r²SCAN run on AlP (aluminum phosphide) [F-43m], Zn interstitial at the P-core 30° Shockley partial dislocation, Burgers vector 1/6⟨112⟩, line along ⟨110⟩, glide plane (111), core structure: glide set, with its core atoms paired along the line, one defect per 15.5 Å of line finished: nearest-neighbor distance of Zn at the dislocation core, charge state 0 = 2.24 Å, Löwdin Q(Zn), core site, charge state 0 = 1.26 e, lowest-energy site to core center distance (q = 0) = 0.8 Å, excess Voronoi cell volume in the defect-free core at its preferred segregation site (charge state 0) = 1.9 %